Simulation summary

At the DFT-HSE06 level, Ca on Al's site next to interstitial H in alpha-Al2O3 (space group R-3c) (in its lowest form at each charge) (remark: the supercell may bias an open shell's anisotropy; not checked against measurements) shows a defect level E(+2/+1) − E_v, hydrostatic strain with ΔV/V₀ = -1.5% of 0.226 eV, a defect level E(+2/+1) − E_v, hydrostatic strain with ΔV/V₀ = +1.5% of 0.346 eV, a (+2/+1) charge transition level above the VBM at -2% biaxial strain in the (001) plane of 0.275 eV, a (+2/+1) charge transition level above the VBM at +2% biaxial strain in the (001) plane of 0.132 eV, a CTL (+2/+1) from the valence band edge at -1% strain, [100] uniaxial loading, most favourable orientation of 0.298 eV and a CTL (+2/+1) from the valence band edge at +1% strain, [100] uniaxial loading, most favourable orientation of 0.257 eV. At the DFT-HSE06 level, the N_C-P_C complex in 4H-SiC (in its lowest form at each charge) (remark: its two charges lie on unlike sites or axes; not checked against measurements) shows a defect level E(+1/0) − E_v, hydrostatic strain with ΔV/V₀ = -1.5% of 2.670 eV, a defect level E(+1/0) − E_v, hydrostatic strain with ΔV/V₀ = +1.5% of 2.626 eV, a (+1/0) charge transition level above the VBM at -2% biaxial strain in the (001) plane of 2.654 eV, a CTL (+1/0) from the valence band edge at -1% strain, [100] uniaxial loading, most favourable orientation of 2.592 eV and a CTL (+1/0) from the valence band edge at +1% strain, [100] uniaxial loading, most favourable orientation of 2.578 eV. According to DFT-HSE06, Sn on In's site next to a vacancy of Ga in CuAu-I ordered InGaAs2 (space group P-4m2) (an ordered alloy, in its lowest form at each charge) (remark: not checked against measurements) has a defect level E(-1/-2) − E_v, hydrostatic strain with ΔV/V₀ = -1.5% of 0.329 eV, a defect level E(-1/-2) − E_v, hydrostatic strain with ΔV/V₀ = +1.5% of 0.360 eV, a (-1/-2) charge transition level above the VBM at -2% biaxial strain in the (001) plane of 0.249 eV, a (-1/-2) charge transition level above the VBM at +2% biaxial strain in the (001) plane of 0.410 eV, a (-1/-2) charge transition level above the VBM at -1% strain under uniaxial stress along [100] of the tetragonal cell, most favorable defect orientation of 0.284 eV and a (-1/-2) charge transition level above the VBM at +1% strain under uniaxial stress along [100] of the tetragonal cell, most favorable defect orientation of 0.334 eV. At the DFT-HSE06 level, In on Si's site next to S on Si's site in diamond cubic Si (space group Fd-3m) (in its lowest form at each charge) shows a defect level E(+1/0) − E_v, hydrostatic strain with ΔV/V₀ = -1.5% of 0.931 eV, a defect level E(+1/0) − E_v, hydrostatic strain with ΔV/V₀ = +1.5% of 0.944 eV, a defect level (+1/0) above E_v with -2% biaxial strain in the (001) plane, in the energetically preferred orientation of 0.786 eV, a defect level (+1/0) above E_v with +2% biaxial strain in the (001) plane, in the energetically preferred orientation of 0.734 eV, a CTL (+1/0) from the valence band edge at -1% strain, [110] uniaxial loading, most favourable orientation of 0.845 eV and a CTL (+1/0) from the valence band edge at +1% strain, [110] uniaxial loading, most favourable orientation of 0.872 eV. According to DFT-HSE06, the Si_Ga-H_i complex in GaAs (in its lowest form at each charge) (remark: the pair may not be bound) has a defect level E(+2/0) − E_v, hydrostatic strain with ΔV/V₀ = -1.5% of 0.221 eV, a defect level E(+2/0) − E_v, hydrostatic strain with ΔV/V₀ = +1.5% of 0.311 eV, a defect level (+2/0) above E_v with -2% biaxial strain in the (001) plane, in the energetically preferred orientation of 0.129 eV, a defect level (+2/0) above E_v with +2% biaxial strain in the (001) plane, in the energetically preferred orientation of 0.214 eV, a CTL (+2/0) from the valence band edge at -1% strain, [110] uniaxial loading, most favourable orientation of 0.196 eV and a CTL (+2/0) from the valence band edge at +1% strain, [110] uniaxial loading, most favourable orientation of 0.263 eV. At the DFT-HSE06 level, the C_O-W_In complex in bixbyite In2O3 (in its lowest form at each charge) (remark: not checked against measurements) shows a defect level E(+3/+1) − E_v, hydrostatic strain with ΔV/V₀ = -1.5% of 1.764 eV, a defect level E(+3/+1) − E_v, hydrostatic strain with ΔV/V₀ = +1.5% of 1.852 eV, a defect level (+3/+1) above E_v with -2% biaxial strain in the (001) plane, in the energetically preferred orientation of 1.758 eV, a defect level (+3/+1) above E_v with +2% biaxial strain in the (001) plane, in the energetically preferred orientation of 1.891 eV, a CTL (+3/+1) from the valence band edge at -1% strain, [110] uniaxial loading, most favourable orientation of 1.807 eV and a CTL (+3/+1) from the valence band edge at +1% strain, [110] uniaxial loading, most favourable orientation of 1.826 eV. At the DFT-HSE06 level, the Be_Al-Be_Al complex in AlN (in its lowest form at each charge) (remark: the pair may not be bound; its two charges lie on unlike sites or axes; not checked against measurements) shows a defect level E(-1/-2) − E_v, hydrostatic strain with ΔV/V₀ = -1.5% of 1.835 eV, a defect level E(-1/-2) − E_v, hydrostatic strain with ΔV/V₀ = +1.5% of 1.889 eV, a (-1/-2) charge transition level above the VBM at -2% biaxial strain in the (001) plane of 2.094 eV, a (-1/-2) charge transition level above the VBM at +2% biaxial strain in the (001) plane of 1.590 eV, a CTL (-1/-2) from the valence band edge at -1% strain, [100] uniaxial loading, most favourable orientation of 1.908 eV and a CTL (-1/-2) from the valence band edge at +1% strain, [100] uniaxial loading, most favourable orientation of 1.809 eV. According to DFT-HSE06, C on B's site next to O on N's site in BN (space group F-43m) (in its lowest form at each charge) (remark: a charge isn't stable at this strain; not checked against measurements) has a defect level E(0/-1) − E_v, hydrostatic strain with ΔV/V₀ = -1.5% of 5.925 eV and a defect level (0/-1) above E_v with -2% biaxial strain in the (001) plane, in the energetically preferred orientation of 5.581 eV. At the DFT-HSE06 level, the Fe_Ga-Li_i complex in monoclinic Ga2O3 (in its lowest form at each charge) (remark: the supercell may bias an open shell's anisotropy; not checked against measurements) shows a defect level E(+1/0) − E_v, hydrostatic strain with ΔV/V₀ = -1.5% of 3.106 eV, a defect level E(+1/0) − E_v, hydrostatic strain with ΔV/V₀ = +1.5% of 3.032 eV, a (+1/0) charge transition level above the VBM at -2% biaxial strain in the (001) plane of 3.138 eV, a (+1/0) charge transition level above the VBM at +2% biaxial strain in the (001) plane of 2.897 eV, an ε(+1/0) − E_VBM under [100] uniaxial stress at -1% strain of 3.073 eV and an ε(+1/0) − E_VBM under [100] uniaxial stress at +1% strain of 3.064 eV.